First-principles data

formula	space group	case	method	remark	result
aluminum monotelluride	No. 225	uniaxially strained by +0.75% along [001]	vdW-DF-C09	-	DOS within ~0.2 eV of E_F 0.452 states/eV per atom; average v_F 9.577 10⁵ m/s; strain energy 0.501 meV/atom; tension-positive uniaxial stress 0.830 GPa
CuRh	No. 123	-	vdW-DF2	-	DOS within ~0.2 eV of E_F 1.486 states/eV per atom; average v_F 3.008 10⁵ m/s; electron spin polarization in an energy window around E_F -38.24 %; maximum site-projected spin moment 0.665 Bohr magnetons
AuSrBa₂	No. 123	-	AM05	-	DOS within ~0.2 eV of E_F 1.009 states/eV per atom; average v_F 3.190 10⁵ m/s
LuIr	P63/mmc	+2.4% uniaxial strain along [0001], other dimensions held	r2SCAN	-	DOS within ~0.2 eV of E_F 0.920 states/eV per atom; average v_F 3.306 10⁵ m/s; strain energy 7.518 meV/atom; tension-positive uniaxial stress 4.514 GPa
beta-zirconium monosilicide	No. 63	-	r2SCAN	-	DOS within ~0.2 eV of E_F 0.271 states/eV per atom
Ga₃Cu₂La	No. 191	+1.6% biaxial strain parallel to (101̄0), zero out-of-plane strain	r2SCAN+SOC	-	DOS within ~0.2 eV of E_F 0.287 states/eV per atom; strain energy 6.101 meV/atom; mean in-plane normal stress in the tension-positive convention 3.394 GPa
tetra-auricupride (CuAu)	-	-2.4% [001] uniaxial strain, lateral dimensions fixed	HSE06	-	DOS within ~0.2 eV of E_F 0.198 states/eV per atom
RuHf₂Zr	No. 99	at the lattice parameters of ZrTa₂Ru	PBEsol	-	DOS within ~0.2 eV of E_F 1.009 states/eV per atom; average v_F 4.028 10⁵ m/s; unscreened plasma energy averaged over polarisation directions 5.558 eV; intraband plasma frequency ω_p (E ∥ ab) 5.922 eV; Drude ħω_p (c-axis component) 4.745 eV; direction-averaged ρλ 7.607 10⁻¹⁶ Ω m²
Zr₂SiN	No. 166	-	r2SCAN	-	DOS within ~0.2 eV of E_F 0.488 states/eV per atom; average v_F 5.546 10⁵ m/s
Mo₃B₄	No. 71	at the lattice parameters of Ta₃B₄	LAK	-	DOS within ~0.2 eV of E_F 0.464 states/eV per atom
PbHgCu₂S₄	No. 121	-	v2-sregTM	-	DOS within ~0.2 eV of E_F 0.268 states/eV per atom
Al₂Co₂Si	No. 164	+2% [0001] uniaxial strain, lateral dimensions fixed	HISS	-	DOS within ~0.2 eV of E_F 0.386 states/eV per atom; strain energy 4.436 meV/atom; tension-positive uniaxial stress 5.879 GPa
CaSb2	Cmcm	-	LDA	doubtful	DOS within ~0.2 eV of E_F 0.323 states/eV per atom
ZnTaSi₂	No. 123	at the lattice parameters of TaZnAl₂	r2SCAN+rVV10	-	DOS within ~0.2 eV of E_F 0.579 states/eV per atom
V6Pd2CuAu	Amm2	-	optB86b-vdW	-	DOS within ~0.2 eV of E_F 0.871 states/eV per atom
SnZr₂Ag	No. 139	-	PBEsol	-	DOS within ~0.2 eV of E_F 0.808 states/eV per atom; average v_F 3.771 10⁵ m/s; Voigt–Reuss–Hill shear modulus 37.65 GPa; Hill-averaged Young's modulus 102.1 GPa; elastic stiffness c11 156.9 GPa; elastic stiffness c12 84.48 GPa
RhTi₂	No. 139	-	PBEsol	-	DOS within ~0.2 eV of E_F 0.468 states/eV per atom; average v_F 4.161 10⁵ m/s; unscreened plasma energy averaged over polarisation directions 4.039 eV; intraband plasma frequency ω_p (E ∥ ab) 4.344 eV; Drude ħω_p (c-axis component) 3.348 eV; direction-averaged ρλ 14.32 10⁻¹⁶ Ω m²
SnCuNb	No. 194	-	r2SCAN	-	DOS within ~0.2 eV of E_F 0.895 states/eV per atom
FeGa₂AsS₃	No. 8	at the lattice parameters of Ga₂AlAsS₃	r2SCAN	-	DOS within ~0.2 eV of E_F 0.182 states/eV per atom; electron spin polarization in an energy window around E_F -65.31 %; maximum site-projected spin moment 3.655 Bohr magnetons
RhNbBaAs₂	No. 119	-	r2SCAN	-	DOS within ~0.2 eV of E_F 0.735 states/eV per atom; unscreened plasma energy averaged over polarisation directions 1.904 eV; intraband plasma frequency ω_p (E ∥ ab) 2.133 eV; Drude ħω_p (c-axis component) 1.331 eV; direction-averaged ρλ 34.36 10⁻¹⁶ Ω m²; product of resistivity and electron mean free path in the ab plane 28.63 10⁻¹⁶ Ω m²
NiAs-type SnCu	P63/mmc	-	optB88-vdW	-	DOS within ~0.2 eV of E_F 0.353 states/eV per atom; average v_F 11.49 10⁵ m/s
ZnTiZr	No. 107	-	HISS+SOC	-	DOS within ~0.2 eV of E_F 0.568 states/eV per atom; average v_F 4.230 10⁵ m/s
GaSrN	No. 129	uniaxially strained by -2% along [100]	r2SCAN	-	DOS within ~0.2 eV of E_F 0.166 states/eV per atom; strain energy 2.131 meV/atom; tension-positive uniaxial stress -1.879 GPa
Co₂TiP₂	No. 164	-	PBEsol	-	DOS within ~0.2 eV of E_F 0.735 states/eV per atom; Voigt–Reuss–Hill shear modulus 87.24 GPa; Hill-averaged Young's modulus 227.3 GPa; elastic stiffness c11 306.1 GPa; elastic stiffness c12 154.2 GPa; elastic stiffness c13 132.5 GPa